Computed values

Q: What does r²SCAN with HSE06 band edges give for interstitial F in zinc-blende aluminum phosphide (space group F-43m) (remark: a lower state may be missing)?
A: The ε(1+/1−) − E_v is 0.67 eV and the E_c − ε(1+/1−) is 1.61 eV.

Task: estimate the optB88-vdW//r²SCAN+rVV10 result for HfCl4 adsorbed on a full inhibitor layer of bis(dimethylamino)dimethylsilane (bound by SiMe2(NMe2)2 + H* → SiC4H12N* + C2H7N; 2.3 per nm²) on hydroxylated monoclinic ZrO2(-111) facet bearing 4.5 bridging OH groups per square nanometer (1.33 nm² periodic slab model) (remark: not checked against measurements; the reference layer relaxed to a lower form).
Answer: energy of molecular adsorption, with negative values meaning bound -0.47 eV